Computed values

compound & symmetry & system & theory & remark & result \\
\hline
Al3Ti & I4/mmm & D0_22 structure, 0.2 at.% excess Ti & r²SCAN + dilute-defect thermodynamics & this method missed its lab check on diffusion in compounds & Q_eff (Al vacancy, ∥ c, 300 °C), formation plus migration 3.38 eV; apparent c-axis diffusion activation energy at 300 °C, Al antisite–vacancy complex mechanism, formation plus migration 9.48 eV; effective activation energy of Al interstitial diffusion along the c axis at 300 °C (formation + migration) 4.22 eV; effective activation energy of Ti interstitial diffusion along the c axis at 300 °C (formation + migration) 4.63 eV \\
Al3Ni & Pnma & off-stoichiometric, +0.2 at.% Al & PBEsol + dilute-defect thermodynamics & the same calculation in r2SCAN missed its lab check on diffusion in compounds & Q_eff (Al vacancy, ∥ c, 300 °C), formation plus migration 2.28 eV; effective activation energy of Al interstitial diffusion along the c axis at 300 °C (formation + migration) 2.38 eV; effective activation energy of Ni interstitial diffusion along the c axis at 300 °C (formation + migration) 3.56 eV \\
Al3Pd2 & P-3m1 & off-stoichiometric, +0.2 at.% Pd & r²SCAN + dilute-defect thermodynamics & this method missed its lab check on diffusion in compounds & Q_eff (Al vacancy, ∥ c, 300 °C), formation plus migration 2.76 eV; effective activation energy of Al interstitial diffusion along the c axis at 300 °C (formation + migration) 1.60 eV \\